First-principles data

Zr2MnVPt4 [Cmmm] by GGA-PBEsol (remark: doubtful) → formation enthalpy -0.71 eV/atom
YAl3O6 [R-3] by DFT-LDA (remark: doubtful: it includes the strain energy of another functional's geometry) → formation enthalpy -3.35 eV/atom
W2ZnS4 [Fd-3m] by TPSS (remark: doubtful: it includes the strain energy of another functional's geometry) → formation enthalpy -0.24 eV/atom
ZrRhPtPd [Pmmm] by MACE-MPA-0 (machine-learned potential) → formation enthalpy -0.88 eV/atom
Cu8Ge [I4/mmm] by SevenNet-0 (machine-learned potential) → formation enthalpy 0.00 eV/atom
HgHfCl6 [R-3] by DFT-LDA (remark: doubtful: it includes the strain energy of another functional's geometry) → formation enthalpy -1.52 eV/atom
TiRuNiAl [F-43m] by optB88-vdW → formation enthalpy -0.68 eV/atom
WNi [P4/mmm] by RPA@r2SCAN → formation enthalpy 0.13 eV/atom